interstitial O in amorphous In-Ga-O with an In/Ga atomic ratio of 1/2 (charge -2, as an oxide ion, with O bonded to Ga at 1.88 Å, In at 2.06 Å, In at 2.06 Å) was studied in r2SCAN (remark: a learned potential made the glass), where its highest harmonic wavenumber of the defect's atoms, with the host held equals 657 cm-1 and its Bader charge of that O equals -1.27 e.
As-doped 2H-WS2 (P63/mmc, 6.25% of S sites substituted, 2.3×10²¹ cm⁻³) (bulk layered crystal, periodic array of neutral dopants, at the undoped r2SCAN+rVV10 lattice, no spin-orbit coupling) was studied in LAK on r2SCAN+rVV10 geometries (remark: not checked against measurements), where its Fermi level below the valence band edge (undoped host with as many holes in rigid bands) equals 0.759 eV and its density of states at the Fermi level (undoped host with as many holes in rigid bands) equals 9.1e+21 per eV per cm³.
the reaction RuH(PF2)2(PF3)2* → Ru(PF2)2(PF3)2* + H* on Ru(0001) was studied in RPBE//rev-vdW-DF2 (remark: this method puts whole depositions too far uphill; a bond is so stretched that an adsorbate may be little more than its pieces), where its reaction energy (each species adsorbed separately) equals -0.20 eV.
the reaction MoO2Cl2* → MoOCl2* + O* on Si-terminated tetragonal MoSi2(112) was studied in optB88-vdW//rev-vdW-DF2 (remark: the same calculation in rev-vdW-DF2 missed its lab check), where its activation barrier from the adsorbed reactant equals 0.47 eV and its energy of the transition state relative to the gas-phase reactant equals -2.55 eV.
Within r2SCAN, InGaZnO4 (R3m) with Ge on 6.25% of the In sites (7.7×10²⁰ cm⁻³) (crystal with Ga and Zn in separate layers, periodic array of neutral dopants, at the undoped r2SCAN lattice, no spin-orbit coupling) (remark: not checked against measurements) is found to have a number of free electrons per dopant of 1.
Mo(NH)(OH)Cl2(ad) → Mo(NH)(OH)Cl(ad) + Cl(ad) on β-Mo2N(001) (Mo/N-terminated) was studied in RPBE//rev-vdW-DF2 (remark: this method puts whole depositions too far uphill; the program warned about an electronic state), where its reaction energy (each species adsorbed separately) equals 0.24 eV.
Within r2SCAN on PBEsol geometries, Sb on W's site at the 1/2⟨111⟩ 71° mixed dislocation in cubic tungsten (#229) (Burgers vector 1/2⟨111⟩, line along ⟨111⟩, glide plane (110), one defect per 8.2 Å of line) (remark: this method missed its lab check) is found to have a binding energy to the dislocation (positive if they attract) of 1.52 eV.
Within LAK on r2SCAN geometries, an O atom (bonded to 1 Ga and 3 Zn; 3.10 Å from the defect) at an O vacancy (charge +2; the missing O was bonded to 1 In and 2 Zn; nearest metals In at 2.3 Å, Zn at 2.6 Å, Zn at 2.9 Å, Zn at 2.9 Å and Zn at 3.1 Å) in non-crystalline In–Ga–Zn oxide with [In]:[Ga]:[Zn] = 1:3:6 (remark: such values missed their lab check; a learned potential made the glass) is found to have a quadrupole coupling C_Q of ¹⁷O of 0.49 MHz.